Computed values

- wurtzite CoO(0001) with 5.7 bridging OH per nm² (a model of cobalt's native oxide) versus amorphous SiO2 with 4.1 OH per nm², initial uptake of MoCl5 after the inhibitor acetylacetone (enol) (100 Pa; a full layer wherever it stays), precursor at 10 Pa: transition-state theory on rev-vdW-DF2//r2SCAN+rVV10 (no better than guessing on published processes) (remark: this method missed its lab check on sticking probabilities; first steps on ideal surfaces, not a film's selectivity; one patch of a glass that a learned potential made; the slab has a lower form; this approach missed its lab check on selectivity; this method nearly closes the oxide's gap; uptake on SiO2 may be too low; uptake on oxidised Co may be too high) log10(rate on oxidised Co / rate on SiO2) at 250 °C 2.0